{"formula": "supported Al_5 cluster on 1L SnS2 (1T polytype)", "case": "lowest-energy isomer identified, without surface reaction", "xc": "rev-vdW-DF2", "remark": "the same calculation in r2SCAN+rVV10 missed its lab check; a larger cell may hold a lower, longer shape; rests on an intact structure that is metastable against reacting with the surface", "formation energy per atom relative to the bulk metal [eV]": 0.50, "per-atom atomisation energy of the adsorbed cluster into gas-phase atoms, leaving the clean slab [eV]": 2.85}
{"formula": "SiH2(NHtBu)2 adsorbed on fluorinated rutile SnO2(110), with 4.7 terminal F and 4.7 bridging F per nm²", "case": "not dissociated, surface concentration 0.58E14 cm-2", "xc": "rev-vdW-DF2//r2SCAN+rVV10", "remark": "not checked against measurements; the gap nearly closes, so it's sensitive to the cell and method; depends on the slab's thickness; at best metastable, as a reacted form is lower in r2SCAN+rVV10", "adsorbate binding energy E_b (more negative = stronger binding) [eV]": -1.69}